- ThFeAsN (P4/nmm): DFT (r2SCAN) computed band gap 0.29 eV
- CaYO(BO3) (Pnma), at 300 K: DFT (r2SCAN) cubic forces at classical thermal displacements percent of harmonic 13, four phonon percent of heat carrying phonons scattering 11, tunnelling percent of conductivity 8
- MgZnTe2 (I-42d): DFT (r2SCAN) Frohlich mass (hole) 0.70 m_e, Frohlich mass (electron) 0.16 m_e
- ordered Sn0.8Ge0.2Se (I4): r²SCAN+rVV10 (remark: has imaginary modes) most imaginary phonon frequency -32 cm-1, highest phonon frequency 187 cm-1, highest longitudinal phonon frequency at gamma 170 cm-1